Simulation summary

We ran scalar-relativistic PBE0 on a free pair of neutral nickel and rhodium atoms (lowest state found, head-on (180° c.m. scattering), c.m. energies) (remark: not checked against measurements) and found that its distance of closest approach (at 1000 eV) is 0.605 Å and its distance of closest approach (at 3000 eV) is 0.4321 Å.
We ran scalar-relativistic LDA on a free pair of neutral bromine and osmium atoms (lowest state found, head-on (180° c.m. scattering), c.m. energies) (remark: not checked against measurements; lacks spin-orbit coupling, which matters here) and found that its distance of closest approach (at 1 eV) is 1.761 Å, its distance of closest approach (at 3 eV) is 1.706 Å, its distance of closest approach (at 10 eV) is 1.581 Å, its distance of closest approach (at 30 eV) is 1.396 Å and its distance of closest approach (at 100 eV) is 1.154 Å.
We ran scalar-relativistic MP2 on a free pair of neutral fluorine and gallium atoms (lowest state found, head-on (180° c.m. scattering), c.m. energies) (remark: not checked against measurements) and found that its distance of closest approach (at 1000 eV) is 0.4079 Å and its distance of closest approach (at 3000 eV) is 0.2652 Å.
We ran scalar-relativistic r2SCAN on an isolated pair of neutral Li and Fe atoms (lowest electronic state found, head-on collision, by centre-of-mass energy) (remark: not checked against measurements) and found that its distance of closest approach (at 1 eV) is 1.534 Å, its distance of closest approach (at 3 eV) is 1.337 Å, its distance of closest approach (at 10 eV) is 1.066 Å, its distance of closest approach (at 30 eV) is 0.838 Å, its distance of closest approach (at 100 eV) is 0.609 Å and its distance of closest approach (at 300 eV) is 0.4163 Å.
We ran scalar-relativistic LDA on a free pair of neutral palladium and rhenium atoms (lowest state found, head-on (180° c.m. scattering), c.m. energies) (remark: not checked against measurements) and found that its distance of closest approach (at 300 eV) is 0.955 Å, its distance of closest approach (at 1000 eV) is 0.728 Å and its distance of closest approach (at 3000 eV) is 0.536 Å.
When a free pair of neutral carbon and aluminum atoms (lowest state found, head-on (180° c.m. scattering), c.m. energies) is calculated with scalar-relativistic r2SCAN (remark: not checked against measurements), the distance of closest approach (at 1000 eV) is 0.2804 Å and the distance of closest approach (at 3000 eV) is 0.1537 Å.
When a free pair of neutral boron and molybdenum atoms (lowest state found, head-on (180° c.m. scattering), c.m. energies) is calculated with scalar-relativistic MP2 (remark: not checked against measurements), the distance of closest approach (at 1000 eV) is 0.3789 Å and the distance of closest approach (at 3000 eV) is 0.2359 Å.
When a free pair of neutral potassium and calcium atoms (lowest state found, head-on (180° c.m. scattering), c.m. energies) is calculated with scalar-relativistic Hartree-Fock (remark: not checked against measurements), the distance of closest approach (at 1 eV) is 3.059 Å, the distance of closest approach (at 3 eV) is 2.363 Å, the distance of closest approach (at 10 eV) is 1.791 Å, the distance of closest approach (at 30 eV) is 1.395 Å, the distance of closest approach (at 100 eV) is 1.001 Å and the distance of closest approach (at 300 eV) is 0.732 Å.
We ran scalar-relativistic LDA on a free pair of neutral sodium and krypton atoms (lowest state found, head-on (180° c.m. scattering), c.m. energies) (remark: not checked against measurements) and found that its distance of closest approach (at 1 eV) is 2.187 Å, its distance of closest approach (at 3 eV) is 1.901 Å, its distance of closest approach (at 10 eV) is 1.580 Å, its distance of closest approach (at 30 eV) is 1.265 Å, its distance of closest approach (at 100 eV) is 0.924 Å and its distance of closest approach (at 300 eV) is 0.691 Å.
We ran scalar-relativistic PBE0 on an isolated pair of neutral Y and Sb atoms (lowest electronic state found, head-on collision, by centre-of-mass energy) (remark: not checked against measurements) and found that its distance of closest approach (at 1000 eV) is 0.699 Å and its distance of closest approach (at 3000 eV) is 0.4927 Å.
We ran scalar-relativistic PBE0 on an isolated pair of neutral Ti and Os atoms (lowest electronic state found, head-on collision, by centre-of-mass energy) (remark: not checked against measurements; lacks spin-orbit coupling, which matters here) and found that its distance of closest approach (at 1 eV) is 1.527 Å, its distance of closest approach (at 3 eV) is 1.486 Å, its distance of closest approach (at 10 eV) is 1.390 Å, its distance of closest approach (at 30 eV) is 1.248 Å and its distance of closest approach (at 100 eV) is 1.043 Å.
We ran scalar-relativistic Hartree-Fock on a free pair of neutral hydrogen and sodium atoms (lowest state found, head-on (180° c.m. scattering), c.m. energies) (remark: not checked against measurements) and found that its distance of closest approach (at 1000 eV) is 0.0944 Å.
When an isolated pair of neutral Nb atoms (lowest electronic state found, head-on collision, by centre-of-mass energy) is calculated with scalar-relativistic ωB97M-V (remark: not checked against measurements), the distance of closest approach (at 1000 eV) is 0.661 Å and the distance of closest approach (at 3000 eV) is 0.4704 Å.
When an isolated pair of neutral Rh and Ba atoms (lowest electronic state found, head-on collision, by centre-of-mass energy) is calculated with scalar-relativistic MP2 (remark: not checked against measurements; far from CCSD(T), as second order isn't enough), the distance of closest approach (at 1 eV) is 1.756 Å, the distance of closest approach (at 3 eV) is 1.709 Å and the distance of closest approach (at 10 eV) is 1.602 Å.
When a free pair of neutral neon and lanthanum atoms (lowest state found, head-on (180° c.m. scattering), c.m. energies) is calculated with scalar-relativistic CCSD(T) (remark: not checked against measurements), the distance of closest approach (at 3000 eV) is 0.3406 Å.
We ran scalar-relativistic PBE0 on an isolated pair of neutral H and I atoms (lowest electronic state found, head-on collision, by centre-of-mass energy) (remark: not checked against measurements) and found that its distance of closest approach (at 1 eV) is 1.160 Å, its distance of closest approach (at 3 eV) is 1.099 Å, its distance of closest approach (at 10 eV) is 0.965 Å, its distance of closest approach (at 30 eV) is 0.781 Å, its distance of closest approach (at 100 eV) is 0.544 Å and its distance of closest approach (at 300 eV) is 0.3614 Å.